Simulation summary

| formula | space group | system | method | remark | result |
|---|---|---|---|---|---|
| IrAl | Pm-3m | Ru diffusing by the vacancy mechanism, on Ir's site, paired with a vacancy of Ir | RPBE on r²SCAN geometries | not checked against measurements; an upper bound; activation energies built on it missed their lab check | 3D migration barrier 4.76 eV; E_saddle,max (solute hops) − E_min (solute–vacancy pair) 4.76 eV |
| diffusion of the pair of substitutional C and a vacancy on Si sites along the Σ11 (113)[1-10] symmetric tilt grain boundary in fluorite CoSi2 | - | - | DFT (r2SCAN) | not checked against measurements; a lower path may exist | activation energy for migration along [1-10] 1.84 eV; activation energy for migration along [33-2] 2.42 eV; minimum migration barrier over directions, relative to the bulk value 0.31 eV; migration barrier in the easiest direction minus the bulk's, plus the segregation energy -1.85 eV |
| MoC | P-6m2 | Rh diffusing by the vacancy mechanism, on C's site, paired with a vacancy of C | DFT (r2SCAN) | not checked against measurements; an upper bound; activation energies built on it missed their lab check | migration barrier within the (001) plane 2.96 eV; E_m (3D), upper bound 4.51 eV; E_saddle,max (solute hops) − E_min (solute–vacancy pair) 1.21 eV |
| WSi2 | I4/mmm | substitutional Si on the W sublattice paired with a single W vacancy | DFT (r2SCAN) | this method missed its lab check on diffusion in compounds; a lower path may exist | in-plane migration energy E_m (⊥ c) 4.81 eV; basal-plane migration barrier relative to the lowest metastable state on the path 4.68 eV; migration barrier along c 6.93 eV |
| diffusion of the pair of substitutional Ti and a vacancy on Rh sites along the Σ5 (310)[001] symmetric tilt grain boundary in CsCl-type RhAl | - | - | DFT (PBEsol) | not checked against measurements; a path might leave an antisite behind; may depend on the cell's width | activation energy for migration along [1-30] 4.71 eV |
| IrO2 | P42/mnm | Na migration by the interstitial mechanism | RPBE on r²SCAN geometries | not checked against measurements | E_m along [001] 0.19 eV; E_m (3D), upper bound 2.84 eV; dissolution energy of Na at the rate-limiting saddle point (reference: bulk sodium) 1.79 eV |
| diffusion of the pair of substitutional Cl and a vacancy on Si sites along the Σ5 (310)[001] symmetric tilt grain boundary in fluorite NiSi2 | - | - | DFT (r2SCAN) | not checked against measurements; a lower path may exist | activation energy for migration along [001] 1.74 eV; activation energy for migration along [1-30] 2.32 eV; minimum migration barrier over directions, relative to the bulk value -0.05 eV; migration barrier in the easiest direction minus the bulk's, plus the segregation energy -0.83 eV |
| fcc Ni | - | Ni-vacancy-assisted migration of Ni-site Mn, path: the lowest for long-range travel | RPBE | - | E_mig 1.04 eV |
| OsAl | Pm-3m | K diffusing by the vacancy mechanism, on Os's site, paired with a vacancy of Os | PBEsol on r²SCAN geometries | not checked against measurements; an upper bound; activation energies built on it missed their lab check | 3D migration barrier 3.22 eV; E_saddle,max (solute hops) − E_min (solute–vacancy pair) 0.34 eV |
| diffusion of the O self-interstitial along the (110) twin boundary in monoclinic HfO2 | - | charge -2 | DD-PBE0 | the same calculation in r2SCAN missed its lab check; no finite-size charge correction | activation energy for migration along [001] 0.50 eV; in-plane migration barrier perpendicular to [001] 0.90 eV; minimum migration barrier over directions, relative to the bulk value 0.26 eV |
| WC | P-6m2 | Ga diffusing by the vacancy mechanism, on C's site, paired with a vacancy of C | PBEsol on r²SCAN geometries | not checked against measurements; activation energies built on it missed their lab check | migration barrier within the (001) plane 3.17 eV; E_m (3D), upper bound 6.06 eV; E_saddle,max (solute hops) − E_min (solute–vacancy pair) 2.05 eV |
| Ti2N | P4_2/mnm | Ga diffusing by the vacancy mechanism, on Ti's site, paired with a vacancy of Ti | DFT (r2SCAN) | not checked against measurements; activation energies built on it missed their lab check | E_m along [001] 2.39 eV; E_m (3D), upper bound 2.50 eV; E_saddle,max (solute hops) − E_min (solute–vacancy pair) 2.39 eV |
| diffusion of the O interstitial or interstitialcy along the Σ13 (510)[001] symmetric tilt grain boundary in rock-salt TiN | - | - | RPBE | not checked against measurements | activation energy for migration along [001] 1.01 eV; activation energy for migration along [1-50] 4.61 eV; minimum migration barrier over directions, relative to the bulk value 0.13 eV; migration barrier in the easiest direction minus the bulk's, plus the segregation energy -5.60 eV |
| V2AlC | P63/mmc | Mg migration by the interstitial mechanism | DFT (r2SCAN) | not checked against measurements; a structure wasn't relaxed in its final electronic state | migration barrier within the (001) plane 0.44 eV; E_m (3D), upper bound 6.92 eV; dissolution energy of Mg at the rate-limiting saddle point (reference: bulk magnesium) 5.12 eV; ΔE (true interstitial − most stable form, on a host atom's site) 0.21 eV; direct interstitial hopping barrier (no intermediate substitutional configuration) 0.23 eV |
| Si2N2O | Cmc2_1 | K_i diffusion, path: the lowest for long-range travel along one line, charge +1 | DFT (PBEsol) | not checked against measurements | E_mig 0.82 eV; migration volume (positive if pressure raises the barrier) 1.4 Å^3; slope of migration energy vs. tensile biaxial strain in the (001) plane -28 meV/%; strain derivative of the migration barrier for uniaxial stress along [100] (tensile strain positive) 17 meV/% |
| NbN | P-6m2 | Rh diffusing by the vacancy mechanism, on N's site, paired with a vacancy of N | DFT (r2SCAN) | not checked against measurements; an upper bound; activation energies built on it missed their lab check | migration barrier within the (001) plane 3.60 eV; E_m (3D), upper bound 4.50 eV; E_saddle,max (solute hops) − E_min (solute–vacancy pair) 0.68 eV |
| Ag | Fm-3m | Ag migration by the vacancy mechanism, self-diffusion | PBEsol on r²SCAN geometries | not checked against measurements | 3D migration barrier 0.70 eV |
| Ni2Al3 | P-3m1 | Mo diffusing by the vacancy mechanism, on Ni's site, paired with a vacancy of Ni | DFT (r2SCAN) | not checked against measurements; an upper bound; activation energies built on it missed their lab check | migration barrier within the (001) plane 2.60 eV; E_m (3D), upper bound 3.31 eV; E_saddle,max (solute hops) − E_min (solute–vacancy pair) 2.04 eV |
| Nb2N | P-31m | Pd diffusing by the vacancy mechanism, on Nb's site, paired with a vacancy of Nb | PBEsol on r²SCAN geometries | not checked against measurements; activation energies built on it missed their lab check | migration barrier within the (001) plane 3.12 eV; E_m (3D), upper bound 3.22 eV; E_saddle,max (solute hops) − E_min (solute–vacancy pair) 1.05 eV |
| RuSi | Pm-3m | Ti diffusing by the vacancy mechanism, on Si's site, paired with a vacancy of Si | optB86b-vdW on r²SCAN geometries | not checked against measurements; activation energies built on it missed their lab check | 3D migration barrier 3.71 eV; E_saddle,max (solute hops) − E_min (solute–vacancy pair) 3.71 eV |
| Ti2CN | I4_1/amd | Cr_i diffusion, an ordered alloy | RPBE on r²SCAN geometries | not checked against measurements | E_m along [100] 0.51 eV; 3D migration barrier 0.99 eV; dissolution energy of Cr at the rate-limiting saddle point (reference: bulk chromium) 7.27 eV |
| CaF2 | Fm-3m | In migration by the interstitial mechanism, path: the lowest for long-range travel, charge +1 | DFT (PBEsol) | depends on the cell's size; not checked against measurements | E_mig 1.61 eV |
| Ta5N6 | P6_3/mcm | Cd_i diffusion | PBEsol on r²SCAN geometries | not checked against measurements; may be a little too low, as the path may rely on the cell's periodic images | migration barrier within the (001) plane 4.57 eV; E_m (3D), upper bound 8.75 eV; dissolution energy of Cd at the rate-limiting saddle point (reference: bulk cadmium) 8.91 eV |
| TiC | Fm-3m | Rh diffusing by the vacancy mechanism, on C's site, paired with a vacancy of C | DFT (r2SCAN) | not checked against measurements; activation energies built on it missed their lab check | 3D migration barrier 2.63 eV; E_saddle,max (solute hops) − E_min (solute–vacancy pair) 2.63 eV |
| RuAl | Pm-3m | Hf diffusing by the vacancy mechanism, on Al's site, paired with a vacancy of Al | PBEsol on r²SCAN geometries | not checked against measurements; a structure wasn't relaxed in its final electronic state; activation energies built on it missed their lab check | 3D migration barrier 3.43 eV; E_saddle,max (solute hops) − E_min (solute–vacancy pair) 3.43 eV |
| Ti2AlN | P6_3/mmc | Pd diffusing by the vacancy mechanism, on Al's site, paired with a vacancy of Al | RPBE on r²SCAN geometries | not checked against measurements; activation energies built on it missed their lab check | migration barrier within the (001) plane 0.75 eV; E_saddle,max (solute hops) − E_min (solute–vacancy pair) 0.63 eV |
| diffusion of the O self-interstitial along the Σ13 (510)[001] symmetric tilt grain boundary in rock-salt MgO | - | charge -2 | DFT (PBEsol) | the same calculation in r2SCAN missed its lab check; no finite-size charge correction | activation energy for migration along [001] 0.44 eV |
| TaSi2 | P6222 | Cd migration by the vacancy mechanism, on Si's site, paired with a vacancy of Si | optB86b-vdW on r²SCAN geometries | not checked against measurements; activation energies built on it missed their lab check | migration barrier within the (001) plane 0.93 eV; E_m (3D), upper bound 0.94 eV; E_saddle,max (solute hops) − E_min (solute–vacancy pair) 0.81 eV |
| zincblende ZnS | - | Zn-vacancy-assisted migration of Zn-site Cu, path: the lowest for long-range travel, charge -3 | hybrid DFT (HSE06) | the pair may not be bound; not checked against measurements | E_mig 1.21 eV; migration volume (positive if pressure raises the barrier) -1.3 Å^3; rate of change of the diffusion barrier with equibiaxial tensile strain in the (001) plane, lowest value over orientations -32 meV/%; highest slope of migration energy vs. tensile biaxial strain in the (001) plane among hop orientations 79 meV/%; smallest signed change in migration barrier per unit tensile strain over all orientations, uniaxial stress along [110] -16 meV/%; maximum strain derivative of the migration barrier over orientations, uniaxial stress along [110] (tensile strain positive) 54 meV/% |
| Zr | P6_3/mmc | In diffusing by the vacancy mechanism, on Zr's site, paired with a vacancy of Zr | PBEsol on r²SCAN geometries | not checked against measurements | migration barrier within the (001) plane 0.79 eV; E_m (3D), upper bound 0.86 eV; E_saddle,max (solute hops) − E_min (solute–vacancy pair) 0.79 eV; vacancy–solute binding energy, positive for attraction 0.04 eV |
| diffusion of the interstitial O in bulk C11b MoSi2 | - | - | DFT (r2SCAN) | not checked against measurements | E_mig 0.86 eV |
| Ni2Si | Pnma | Cu migration by the interstitial mechanism, axes b < a < c | PBEsol on r²SCAN geometries | not checked against measurements | E_m along [010] 0.48 eV; 3D migration barrier 0.66 eV; dissolution energy of Cu at the rate-limiting saddle point (reference: bulk copper) 4.20 eV |